Calculated properties

With r2SCAN, we obtain for RbSrBeF5 [P3m1] (remark: without LO-TO splitting) a highest zone-center phonon frequency of 911 cm⁻¹. Calculations on CaAu2Cl4 [I4/mcm] with HSE06 (remark: without LO-TO splitting) yield a highest zone-center phonon frequency of 346 cm⁻¹. Calculations on KScTe2 [R-3m] with r2SCAN+rVV10 (remark: without LO-TO splitting) yield a highest zone-center phonon frequency of 243 cm⁻¹. With PBEsol, we obtain for Cs2YAcS4 [P2/m] (remark: without LO-TO splitting) a highest zone-center phonon frequency of 258 cm⁻¹.